Simulation summary

Calculations on Si₇C (space group P3m1, No. 156) (-1.6% [112̄0] uniaxial strain) with PW91 yield a DOS at EF of 0.089 states/eV per atom.

Calculations on ordered Ta₀.₅Nb₀.₅GeSi (space group Cm, No. 8) with rSCAN yield a DOS at EF of 0.272 states/eV per atom.

Calculations on C15 Ni₂Hf with GGA-PBEsol yield a DOS at EF of 0.633 states/eV per atom.

With WC, we obtain for Ge2ZnH6 (space group I4/mmm) a DOS at EF of 0.125 states/eV per atom.

Calculations on CsIn4Se3 (space group P4/mmm) with LDA yield a DOS at EF of 0.401 states/eV per atom.

With PBE+D3(BJ), we obtain for AsGaSe2Te (space group R3m) a DOS at EF of 0.072 states/eV per atom.

With r²SCAN, we obtain for PdNi3Ge4 (space group Pm) (at 10 GPa) a DOS at EF of 0.234 states/eV per atom.

With r²SCAN, we obtain for PtNiGeSi (space group Pm, No. 6) a DOS at EF of 0.294 states/eV per atom.